* methylated a-SiO2 (SiOCH model) with 2.8 Si-CH3 and 1.4 OH per nm², reaction O-H* + Ir(acac)3 → O-Ir(acac)2* + Hacac (Ir(acac)3 = tris(acetylacetonato)iridium) at a full inhibitor layer of (dimethylamino)trimethylsilane (bound by SiMe3(NMe2) + H* → SiC3H9* + C2H7N; 0.7 per nm²), 1.45 nm² cell: rev-vdW-DF2//r2SCAN+rVV10 (remark: not checked against measurements; one patch of a glass that a learned potential made; the slab may have a lower form) TS energy relative to separated reactants 1.58 eV, reaction energy from the separated reactants to the adsorbed products 0.79 eV, ΔEr for non-interacting reactants going to non-interacting products 2.36 eV
* amorphous Ta2O5 with 4.7 OH/nm², reaction [C2H3O2]* + MoO2Cl2 → Cl* + [C2H3O2]MoO2Cl* at a full inhibitor layer of acetic acid (bound by AcOH + OH* → C2H3O2* + H2O; 3.9 per nm²), less one molecule per cell,, 1.27 nm² cell: rev-vdW-DF2//r2SCAN+rVV10 (remark: not checked against measurements; one patch of a glass that a learned potential made; the slab has a lower form) TS energy relative to separated reactants -0.80 eV, transition-state energy relative to the adsorbed state 0.66 eV
* bare TiN(100), reaction [C2F3O2]* + Ru(tmm)(CO)3 → [C2F3O2]Ru(tmm)(CO)2* + CO (Ru(tmm)(CO)3 = tricarbonyl(trimethylenemethane)ruthenium) at a full inhibitor layer of CF3COOH (bound by CF3COOH → C2O2F3* + ½ H2; 5.6 per nm²), less one molecule per cell,, 1.78 nm² cell: rev-vdW-DF2//r2SCAN+rVV10 (remark: not checked against measurements; from a constrained structure, not a true saddle) TS energy relative to separated reactants 5.09 eV
* amorphous Si3N4 with 4.3×10¹⁴ cm⁻² NH2 and 4.3×10¹⁴ cm⁻² NH, reaction N-H* + MoO2Cl2 → N-MoO2Cl* + HCl at a full inhibitor layer of benzoic acid (bound by PhCOOH + NH2* → C7H5O2* + NH3; 4.3 per nm²), less one molecule per cell,, 1.16 nm² cell: HSE06-D3(BJ)//r2SCAN+rVV10 (remark: not checked against measurements; an unconfirmed saddle; its edge-sharing tetrahedra may be unusually reactive; one patch of a glass that a learned potential made; the slab has a lower form) TS energy relative to separated reactants 0.35 eV, transition-state energy relative to the adsorbed state 1.10 eV
* amorphous HfO2 with 6.7 OH/nm², reaction O-H* + Hf(MeCp)2Me(OMe) → O-Hf(MeCp)2Me* + MeOH (Hf(MeCp)2Me(OMe) = methoxo(methyl)bis(methylcyclopentadienyl)hafnium) at a full inhibitor layer of aniline (bound by aniline + OH* → C6H6N* + H2O; 4.2 per nm²), less one molecule per cell,, 1.19 nm² cell: HSE06-D3(BJ)//r2SCAN+rVV10 (remark: not checked against measurements; a surface atom is drawn up, over an unknown barrier; an unconfirmed saddle; one patch of a glass that a learned potential made) TS energy relative to separated reactants 1.29 eV, transition-state energy relative to the adsorbed state 2.29 eV, TS energy on the inhibited surface relative to that on the uninhibited surface, each at its best site 2.14 eV
* bare Mo(110), reaction AlMe2(OiPr) → AlMe(OiPr)* + Me* (AlMe2(OiPr) = isopropoxodimethylaluminium), 1.12 nm² cell: rev-vdW-DF2//r2SCAN+rVV10 (remark: r2SCAN+rVV10 missed its lab check on barriers; a higher saddle may lie on the way) TS energy relative to separated reactants -2.61 eV, largest barrier from any local minimum along the path 0.07 eV
* organosilicate glass (SiCOH) with CH3/Si = 1/3 (Si30C10O55H30 model), reaction Si-CH3 + H2O → Si-OH + CH4 of one molecule with one Si-CH3 bond, at one 1.83 Å bond picked for a low product, with the attacked Si bonded to 3 O and 1 C, and the leaving C to 3 H and 1 Si at angles of 109°, 112° and 113° to the bond: r2SCAN on r2SCAN+rVV10 geometries (remark: barely checked against measurements; the glass is a bond-switching model; probably about 0.2 eV too low, to judge by coupled cluster on molecules) transition-state energy relative to the gas-phase molecule and pristine glass 1.67 eV, ETS − E(lowest state of the molecule beside the bond) 1.55 eV
* amorphous Al2O3 with 7.2 OH/nm², reaction Mo(C6H6)2 → Mo(C6H6)* + C6H6, 1.11 nm² cell: r2SCAN+rVV10 (remark: this method missed its lab check on barriers; a higher saddle may lie on the way; a lower path may exist; a structure isn't fully relaxed; one patch of a glass that a learned potential made; the slab has a lower form) TS energy relative to separated reactants 0.91 eV
* amorphous WO3 with 4.1 OH per nm² (a model of tungsten's native oxide), reaction O-[C5H13O2Si]* + Hf(NMe2)4 → O-Hf(NMe2)3* + [C5H13O2Si]NMe2 (Hf(NMe2)4 = tetrakis(dimethylamido)hafnium) at a full inhibitor layer of trimethoxy(propyl)silane (bound by Si(nPr)(OMe)3 + H* → SiC5H13O2* + CH4O; 2.0 per nm²), less one molecule per cell,, 1.46 nm² cell: rev-vdW-DF2//r2SCAN+rVV10 (remark: not checked against measurements; from a constrained structure, not a true saddle; one patch of a glass that a learned potential made) TS energy relative to separated reactants 0.54 eV, transition-state energy relative to the adsorbed state 1.55 eV
* pristine Ru(0001), reaction MoO2Cl2 → MoO2Cl* + Cl* at a full inhibitor layer of (dimethylamino)trimethylsilane (bound by SiMe3(NMe2) → SiC5H14N* + ½ H2; 1.9 per nm²), 1.57 nm² cell: rev-vdW-DF2//r2SCAN+rVV10 (remark: not checked against measurements; a lower path may exist; the inhibitors move aside, over an unknown barrier; the top may be a constrained point on the way into the layer) TS energy relative to separated reactants -0.40 eV
* pristine Cu(111), reaction RuO4 → RuO3* + O* at a full inhibitor layer of (dimethylamino)dimethyl(octyl)silane (bound by SiMe2(nOct)(NMe2) → SiC12H28N* + ½ H2; 1.3 per nm²), 1.48 nm² cell: rev-vdW-DF2//r2SCAN+rVV10 (remark: not checked against measurements) TS energy relative to separated reactants -2.03 eV, transition-state energy relative to the adsorbed state 0.86 eV, TS energy on the inhibited surface relative to that on the uninhibited surface, each at its best site -0.24 eV, reaction energy from the separated reactants to the adsorbed products -2.08 eV
* Cu native-oxide surrogate, Cu2O(100) with 5.6 bridging OH per square nanometer, reaction Ru(tmm)(CO)3 → Ru(tmm)(CO)2* + CO (Ru(tmm)(CO)3 = tricarbonyl(trimethylenemethane)ruthenium) at a full inhibitor layer of aniline (bound by aniline + OH* → C6H6N* + H2O; 4.2 per nm²), 1.43 nm² cell: r2SCAN+rVV10 (remark: not checked against measurements; from a constrained structure, not a true saddle) TS energy relative to separated reactants 3.68 eV, transition-state energy relative to the adsorbed state 4.20 eV, TS energy on the inhibited surface relative to that on the uninhibited surface, each at its best site 3.21 eV